Simulation summary

When the initial uptake of MoF6 with no inhibitor on bare Mo(110) versus amorphous Si2N2O with 1.7 NH2, 3.4 OH and 3.4 NH per nm² (precursor at 10 Pa) is calculated with transition-state theory on r²SCAN+rVV10 (no better than guessing on published processes) (remark: this method missed its lab check on sticking probabilities; first steps on ideal surfaces, not a film's selectivity; one patch of a glass that a learned potential made; the slab has a lower form; this approach missed its lab check on selectivity; uptake on Mo(110) may be too high), the log10 of the uptake rate on Mo(110) over that on Si2N2O (250 °C) is 0.6, the log10 of the uptake rate on Mo(110) over that on Si2N2O (400 °C) is 1.5 and the log10 of the uptake rate on Mo(110) over that on Si2N2O (550 °C) is 2.2.